Computed values

| Crystal | Case | Functional | Remark | Result |
|---|---|---|---|---|
| bare TiN(100) | surface Ti atom (bonded to 5 N, and to F of the adsorbate; 0.1 Å below the adsorbate-free surface's top heavy atom; one of 2 alike) beside intact adsorbed CF2, coverage 0.86 per nm² | r²SCAN ΔSCF on r²SCAN+rVV10 geometries | its lab check passed, but had no case like this; its calibration, in a metal, may not carry over | Ti 2p3/2 binding energy (referenced to the Fermi level, calibrated to one measured line) 454.78 eV |
| clean rutile TiO2(110) | surface Ti atom (bonded to 5 O, and to O of the adsorbate; 1.0 Å below the adsorbate-free surface's top heavy atom) beside the adsorbed product of the step H2O → OH* + H* (H2O dissociates at a bond to H), coverage 0.87 per nm² | r²SCAN ΔSCF on r²SCAN+rVV10 geometries | its calibration, in a metal, may not carry over; the product may have lower forms; less sure, as electrons probably drifted into a level that the hole pulls down; less sure for a transition metal in a compound | Ti 2p3/2 BE (vs. E_vac of the adsorbate-free surface, one-point calibration to experiment) 464.05 eV |